DFT results

| crystal | space group | method | result |
|---|---|---|---|
| LaBi2O4Cl | P4/mmm | PBEsol | electron effective mass 0.27 electron masses |
| B6N5P | Cm | GFN1-xTB (tight binding) | shear modulus (Hill average) 271.5 GPa; Young's modulus (Hill average) 633.5 GPa; Poisson's ratio (Hill average) 0.167; Vickers hardness (empirical estimate) 41.00 GPa; longitudinal speed of sound in a polycrystal 14.27 km/s |